Calculated properties

[DFT-r2SCAN] CoPdPt2Cu10 [No. 6] (remark: doubtful: it includes the strain energy of another functional's geometry): energy of mixing from CoPtCu5 and PdPtCu5 in the R3m structure = 1.489 meV/atom